Calculated properties

PBE0-D4//rev-vdW-DF2 predicts that solid C7H20BNOSi (SMILES [BH3-][N+]1([Si](C)(C)C)CCOCC1) (4 formula units per primitive cell of the P21/c molecular crystal) (remark: the same calculation in rev-vdW-DF2 missed its lab check on differences between like compounds; melting and decomposition are ignored) has a log10 of the 25 °C saturation vapor pressure in Pa of 0.3, a log10 of the 75 °C saturation vapor pressure in Pa of 2.6, a log10 of the 125 °C saturation vapor pressure in Pa of 4.2, a log10 of the 175 °C saturation vapor pressure in Pa of 5.5 and a sublimation temperature at 1 Torr vapor pressure of 337 K.
PBE0-D4//rev-vdW-DF2 predicts that solid Au(C9H18N2)(hmds) (C9H18N2 has SMILES CC(C)N1[C-]=[N+](C(C)C)CC1) (2 formula units per primitive cell of the C2/c molecular crystal) (remark: the same calculation in rev-vdW-DF2 missed its lab check on differences between like compounds; melting and decomposition are ignored; this method overstates metal-organics' vapor pressures, on average over tenfold) has a log10 of the 25 °C saturation vapor pressure in Pa of -3.0, a log10 of the 125 °C saturation vapor pressure in Pa of 2.5, a log10 of the 175 °C saturation vapor pressure in Pa of 4.4, a log10 of the 225 °C saturation vapor pressure in Pa of 5.8 and a sublimation temperature at 1 Torr vapor pressure of 388 K.
rev-vdW-DF2 gives solid Zn(C9H16NO2)2 (C9H16NO2 has SMILES COCCCN=C(C)C=C(C)[O-]) (2 formula units per primitive cell of the P2/c molecular crystal) (remark: this method missed its lab check on differences between like compounds; melting and decomposition are ignored; this method overstates metal-organics' vapor pressures, on average over tenfold; a very soft mode may overstate the entropy and pressure; this functional's sublimation energies depend on the pseudopotentials) a log10 of the 125 °C saturation vapor pressure in Pa of 0.2.